Calculated properties

When Cs2GeCl5Br in I4mm, #107 (+3% strain applied along the [001] axis) is calculated with DSH, the calculated band gap is 5.26 eV.

When Bi2Sb4SeTe8 in Cm, #8 (+2.4% (001) biaxial strain) is calculated with HSE06+D3, the calculated band gap is 0.48 eV.

We ran TASK on NbMnGaC in P-6m2 (on the lattice of VMnGaC) and found that its calculated band gap is 0.00 eV.

When InAlPSb in P3m1 is calculated with GGA-PBEsol, the calculated band gap is 0.00 eV.